| Compound | Symmetry | System | Method | Remark | Result | measured |
|---|---|---|---|---|---|---|
| bcc Mo | - | (110) face, t_film = 11.1 Å | r²SCAN | - | average nearest-neighbour interatomic distance 2.652 angstrom; film thickness t from the outermost nuclear positions 8.706 angstrom; shortest interatomic distance 2.633 angstrom | - |
| trigonal ReWMoO9 | P3m1, No. 156 | - | optB88-vdW | - | ΔHf -2.1 eV/atom | - |
| HfSSe | - | 2D slab | r²SCAN | - | E_vac − E_VBM 6.1 eV | - |
| CsCl | Pm-3m | - | PET-MAD-S 1.6 (machine-learned potential) | - | GH 23.62 GPa; Hill-averaged Young's modulus 54.45 GPa; second-order elastic constant C11 57.74 GPa; second-order elastic constant C12 10.32 GPa; second-order elastic constant C44 23.56 GPa; Voigt-Reuss-Hill Poisson ratio ν_VRH 0.153 | shear modulus = 10.1 GPa, Young's modulus = 25 GPa, C11 = 36.44 GPa (single crystal, 298 K), C12 = 9.2 GPa (cesium chloride), C44 = 8.04 GPa (CsCl type, single crystal, 298 K, adiabatic), Poisson's ratio = 0.27 (cubic, 293 K, polycrystal average from single-crystal data) |
| orthorhombic AuPTeI | Pmc21, No. 26 | - | GGA-PBE | doubtful: the cell and its end members may not have kept one structure | excess enthalpy over a mechanical mixture of Pmma AuTe2I and Pmma AuP2I 23.41 meV per atom | - |
| monoclinic SnSiGe4N8 | C2/m, No. 12 | - | PET-OMAD-S (machine-learned potential) | - | bulk modulus B 224 GPa | - |
| hexagonal HfC | P63/mmc, No. 194 | Sn_Hf, 1 out of 16 | GGA-PBE | - | substitution energy 4.2 eV | - |
| trigonal GeBi2Sb2Te7 | P3m1, No. 156 | In_Sb (site 1 of 2), 1 out of 6 | r²SCAN | doubtful: it includes the strain energy of another functional's geometry | substitution energy -0.6 eV | - |